Computed values

SevenNet-l3i5 (machine-learned potential) predicts that Al₄Cu₅Ru (No. 156) has a ΔEf of 0.0 eV/atom.